Calculated properties

- VGaS2 (R-3m): DFT-PBEsol formation energy per atom -0.72 eV atom⁻¹
- Sr3ZnSb2O9 (P-3m1): PET-OMat-S (machine-learned potential) modulus of rigidity (Hill average) 53.84 GPa, aggregate Young's modulus Y (VRH) 142.0 GPa, C11 222.2 GPa, C12 88.00 GPa, C13 78.15 GPa, C33 241.8 GPa
- CrRh4 (I4/m): EV93 calculated VBM–CBM gap 0.00 eV
- B2PAs (I-42d): DFT-HSE06 calculated direct gap Eg,dir 2.088 eV, modulus of rigidity (Hill average) 157.1 GPa, aggregate Young's modulus Y (VRH) 355.8 GPa, C11 331.9 GPa, C12 75.13 GPa, C13 76.44 GPa
- Pb2BiNbO6 (P-1), at the lattice parameters of Ba2BiNbO6: DFT-r2SCAN calculated direct gap Eg,dir 2.168 eV
- V3Mn4Ga (Pmmm): MACE-MPA-0 (machine-learned potential) lowest q = 0 optical phonon frequency ν_opt (minus sign if imaginary) 134.8 cm-1
- Ti4GeC2P (P-6m2): DFT-PBEsol DOS within ~0.2 eV of EF 0.384 states/eV per atom
- Mg6Te5Se (C2/m): MACE-MPA-0 (machine-learned potential) lowest q = 0 optical phonon frequency ν_opt (minus sign if imaginary) 52.79 cm-1